Formula, Space group, Case, Functional, Cohesive energy [eV per atom], observed
CuAu-I-type platinum manganese, -, -, r²SCAN, 5.20, -
AuI, P42/ncm, on the r2SCAN+rVV10 structure, diffusion Monte Carlo, 2.30, cohesive energy = 501 kJ/mol (heats of formation)